First-principles data

| crystal | symmetry | functional | result |
|---|---|---|---|
| AgBBr4 | No. 82 | DFT-r2SCAN | B0 12 GPa |
| SrHgSb2O7 | No. 91 | DFT-HSE06 | formation energy from the elements -1.61 eV/atom |
| strontium manganate(VI) (SrMnO4) | No. 88 | DFT-r2SCAN | maximum local magnetic moment 0.80 μ_B; magnetization 0.14 T; magnitude of the spin polarization at the Fermi level 100 %; energy by which FM order is favored over the best competing order 5 meV per magnetic atom |
| CoMnGaCrN4 | No. 156 | DFT-r2SCAN | formation energy from the elements -0.43 eV/atom |
| MgTaN2 | R-3m | DFT-r2SCAN | magnetization M 0.00 Bohr magnetons per atom |
| MoCuAsS | R3m | r2SCAN+rVV10 | elastic shear modulus 63 GPa; Young's modulus of elasticity 164 GPa |
| Ta2Fe3Ge | No. 194 | DFT-r2SCAN | B0 192 GPa |
| Nb4As3 (010) surface | No. 63 | DFT-r2SCAN | vacuum work function 4.21 eV |